Calculated properties

Q: What does DFT (LDA) give for Sn2Te5 (space group No. 12) (remark: doubtful: it includes the strain energy of another functional's geometry)?
A: The formation enthalpy is -0.03 eV per atom.